Calculated properties

Calculations on Hf4TiSe5Te5 (space group No. 156) with DFT-HSE06 (remark: doubtful: it includes the strain energy of another functional's geometry) yield an E_form of -1.21 eV/atom.

Calculations on MnS (space group No. 136) with DFT-HSE06 (remark: not the ground state; doubtful) yield a calculated VBM–CBM gap of 1.76 eV.